DFT results

We ran mBEEF on NbWFe$_2$Co$_8$ [No. 115] (superlattice period 1 + 1) (remark: doubtful: it includes the strain energy of another functional's geometry) and found that its formation energy per atom is 0.00 eV atom⁻¹.
When Ir$_2$Co$_3$Ni$_3$ [No. 25] (superlattice period 1 + 1) is calculated with HSE12s, the magnetic moment per atom is 1.39 Bohr magnetons per atom.
We ran TM on a sheet of CrSCl (two layers, parallel, Cl over Cr) (remark: doubtful) and found that its magnetic moment per atom is 0.00 Bohr magnetons per atom.
We ran HSE06 on CaMgPN$_3$ [No. 8] (superlattice period 2 + 2) and found that its calculated bandgap energy is 4.12 eV.
We ran PBEsol on magnesium monoxide and found that its longitudinal sound velocity v$_l$ (polycrystalline) is 9.537 km/s, its v$_t$ (polycrystal) is 5.921 km/s and its θ$_D$^el is 922.2 K. Experiment gives it a longitudinal speed of sound of 9.696 km/s (rock salt, 293 K, Hill average of single-crystal constants, resonance), a transverse speed of sound of 6.01 km/s (periclase, 298 K, isotropic average from elastic moduli) and a Debye temperature of 945 K (300 K, from elastic constants).
When GeScBiS2Te2 [Pmm2] (2 + 2 superlattice) is calculated with r2SCAN (remark: doubtful), the DOS near E$_F$ (about ±0.4 eV) is 0.080 states/eV per atom.
When Ta$_4$W$_2$TiAl [No. 123] (superlattice period 2 + 2) is calculated with PBEsol, the atomic volume is 16.7 A^3/atom.
When rhombohedral SmLiSe2 [R-3m] is calculated with PBEsol, the unit-cell edge length a is 4.122 angstrom, the c lattice constant is 18.86 angstrom, the volumetric mass density is 5.657 g/cm3, the average nearest-neighbour interatomic distance is 2.837 angstrom and the average bond length from Se to its 6 closest atoms is 2.853 angstrom.
We ran PBEsol on Pt6FeCr [P4/mmm, no. 123] (1 + 1 superlattice) and found that its formation energy per atom is -0.20 eV atom⁻¹.
We ran PET-MAD-S 1.6 (machine-learned potential) on Sr$_2$Pt$_4$SnGeSi$_2$ [No. 115] (superlattice period 1 + 1) and found that its θ$_D$^el is 226.2 K.
We ran HSE06 on Pd$_4$Au [No. 71] and found that its DOS near E$_F$ (about ±0.4 eV) is 1.071 states/eV per atom.
We ran MS2 on V$_2$CSn MAX phase and found that its DOS near E$_F$ (about ±0.4 eV) is 0.714 states/eV per atom.